Ge2 Nb5 Sb1 [Fmmm, orthorhombic], arsenic on the antimony site (AsSb), 1 in every 4 substituted by rev-vdW-DF2 (remark: doubtful: it includes the strain energy of another functional's geometry) => substitution energy -0.72 eV
Fe-Ir compound FeIr3 [P4/mmm, tetragonal], tungsten on the iron site (WFe), 1 in every 8 substituted by OFR2 (remark: doubtful: it includes the strain energy of another functional's geometry) => substitution energy -1.41 eV
W-Ni-Ga compound WNi6Ga [P4/mmm, tetragonal], aluminum on the gallium site (AlGa), 1 in every 4 substituted by DFT-HSE06 => substitution energy -0.50 eV
Cr2Se3 [P-31c], Ti substituting for Cr (site 2 of 3), 1 in 16 by DFT-r2SCAN => substitution energy -1.36 eV
B2 VRu [Pm-3m, cubic], molybdenum on the ruthenium site (Mo_{Ru}), 1 in every 16 substituted by optB88-vdW (remark: doubtful: it includes the strain energy of another functional's geometry) => substitution energy -0.56 eV
Ge1 Ni2 Sb1 Zr2 [Fdd2, orthorhombic], tantalum on the zirconium site (TaZr), 1 in every 8 substituted by optB88-vdW (remark: doubtful: it includes the strain energy of another functional's geometry) => substitution energy 2.11 eV
AlN [Fm-3m], Zn substituting for Al, 1 in 16 by PET-OMat-S (machine-learned potential) => substitution energy 4.12 eV
Sc4In3N7 (scandium indium nitride) [Imm2, orthorhombic], arsenic on the nitrogen site (AsN) (site 3 of 7), 1 in every 14 substituted by MS-PBEl (remark: doubtful: it includes the strain energy of another functional's geometry) => substitution energy 3.15 eV
MgCd5Te6 [P2], In substituting for Cd (site 3 of 3), 1 in 10 by mBEEF (remark: doubtful: it includes the strain energy of another functional's geometry) => substitution energy 0.92 eV
FeSi2 [Cmce], Pd substituting for Si (site 2 of 2), 1 in 16 by r2SCAN+rVV10 (remark: doubtful: it includes the strain energy of another functional's geometry) => substitution energy 2.26 eV
Ti2Ni2Ag [P4/mbm], Zr substituting for Ti, 1 in 12 by r2SCAN+SOC => substitution energy -0.02 eV
C11b Cr2Al [I4/mmm], Ta substituting for Cr, 1 in 18 by DFT-HSE06 => substitution energy -0.28 eV
Hf-Cu-Al compound HfCuAl2 [P4/mmm, tetragonal], vanadium on the hafnium site, 1 in every 8 substituted by DFT-HSE06 => substitution energy 0.81 eV
Be2 N3 P1 [Cmc2_1, orthorhombic], selenium on the nitrogen site (SeN) (next to 3 Be and 1 P), 1 in every 18 substituted by DFT-r2SCAN (remark: doubtful: two programs disagree under PBEsol) => substitution energy 6.92 eV
Sc2S (scandium sulfide) [P6_3mc, hexagonal], selenium on the sulfur site (SeS), 1 in every 8 substituted by PET-MAD-S 1.6 (machine-learned potential) => substitution energy 0.77 eV
HfTaN2 (hafnium tantalum nitride) [P-3m1, trigonal], titanium on the hafnium site (TiHf), 1 in every 9 substituted by DFT-r2SCAN => substitution energy -0.44 eV
Ag2 Cd1 S2 Se2 Sn1 [Fmm2, orthorhombic], arsenic on the sulfur site (AsS), 1 in every 8 substituted by TPSS (remark: doubtful: it includes the strain energy of another functional's geometry) => substitution energy 1.33 eV
La4PtSeS2 [P2/m], N substituting for S (site 1 of 2), 1 in 8 by vdW-DF-C09 (remark: doubtful: it includes the strain energy of another functional's geometry) => substitution energy 1.78 eV
S2 Se6 Ta1 W3 [Pm, monoclinic], arsenic on the selenium site (AsSe) (site 5 of 6), 1 in every 12 substituted by DFT (LDA) (remark: doubtful: it includes the strain energy of another functional's geometry) => substitution energy 1.46 eV
magnesium tantalate (MgTa2O6) [P4_2/mnm, tetragonal], cadmium on the tantalum site (CdTa), 1 in every 8 substituted by SevenNet-l3i5 (machine-learned potential) => substitution energy 11.40 eV
Ta2RuSi2 (tantalum ruthenium silicide) [C2/m, monoclinic], aluminum on the silicon site (AlSi), 1 in every 12 substituted by rev-vdW-DF2 (remark: doubtful: it includes the strain energy of another functional's geometry) => substitution energy 0.79 eV
Hf2Ta4C5 (hafnium tantalum carbide) [C2/m, monoclinic], boron on the carbon site (BC) (next to 6 Hf), 1 in every 15 substituted by DFT-PBEsol => substitution energy 0.69 eV
cubic inverse perovskite Ca3GeO, zirconium on the calcium site (ZrCa), 1 in every 21 substituted by DFT-r2SCAN => substitution energy 1.94 eV
La3BiSe2 (lanthanum bismuth selenide) [P-3m1, trigonal], tellurium on the selenium site (TeSe), 1 in every 8 substituted by WC (remark: doubtful: it includes the strain energy of another functional's geometry) => substitution energy 0.97 eV